DFT results

Q: What does DFT-r2SCAN give for Ag₃Er₃Sb₄ [I-43d, cubic]?
A: The density is 9.09 g/cm³ and the energy above competing phases is 136 meV/atom.

Q: What does DFT-r2SCAN give for C₃La₂W₂ [C2/m, monoclinic]?
A: The volume is 16.8 Å³/atom.